Computed values

formula & symmetry & functional & lowest optical phonon at the zone centre (negative if imaginary) [cm⁻¹] \\
\hline
Ga9Mo2Ti & Fmmm & r2SCAN meta-GGA & 56.08 \\